Simulation summary

[r2SCAN+rVV10] C6H4N10S2Zn (space group C2/c): shear modulus μ = 5.7 GPa, E = 15.2 GPa, Poisson ratio = 0.34, ρ_calc = 1.99 g/cc, bulk modulus (K) = 11.7 GPa, A^U = 7.8
[DFT-r2SCAN] In₃MnY₈ (space group P6₃mc, no. 186): μ_0M_s = 0.072 T, spin polarisation P(EF) = -78 %
[DFT-r2SCAN] PbHgCa₂ (space group Fm3̄m, no. 225): E_hull = 0.0 meV atom⁻¹, atomization energy per atom = 2.57 eV per atom, ρ_calc = 7.11 g/cc, formation energy with SOC = -0.741 eV per atom
[r2SCAN+rVV10] NpInNaCl₆ (space group P3̄1c, no. 163): calculated band gap Eg = 1.14 eV
[DFT-r2SCAN] AgSc(CO3)2 (space group C2/c): ρ_calc = 4.10 g/cc
[DFT-HSE06] LiBa2LaTe4 (space group P2/m): calculated Eg (direct) = 1.55 eV, calculated energy gap including spin-orbit interaction = 1.30 eV, calculated direct band gap with SOC = 1.30 eV
[DFT-r2SCAN] Ca2PdGa6 (space group C2/m): plasma energy = 4.79 eV, Fermi velocity vF (rms) = 7.22 ×10⁵ m/s, interconnect figure of merit ρλ = 16.5 ×10⁻¹⁶ Ω m², lowest plasma frequency ωp = 4.53 eV, plasma frequency along the direction where it is highest = 4.97 eV, resistivity scaling figure of merit ρλ for the best axis = 15.9 ×10⁻¹⁶ Ω m²
[r2SCAN+rVV10] C17H14O3 (space group Cmc21): volume per atom = 8.8 A^3/atom
[DFT-r2SCAN] Ba₃Sr₄B₃O₉F₅ (space group P6₃mc, no. 186): effective mass of holes in the c direction = 17 mₑ
[DFT-r2SCAN] CuNiMg₄La₂ (space group Amm2, no. 38): interband contribution to ε2 at 0.5 eV = 64, interband contribution to ε2 at 0.75 eV = 50, interband contribution to ε2 at 1 eV = 31, interband contribution to ε2 at 1.25 eV = 26, interband contribution to ε2 at 1.5 eV = 30, interband contribution to ε2 at 2 eV = 24
[DFT-r2SCAN] AuTa₅S (space group F4̄3m, no. 216): S-site Vzz = -1.66 ×10²¹ V/m², EFG asymmetry (S) = 0.00, magnitude of the S quadrupole coupling constant = 2.78 MHz, max. NQR freq. (S) = 1.39 MHz
[DFT-r2SCAN] CrPd4 (space group I4/m): B0 = 171 GPa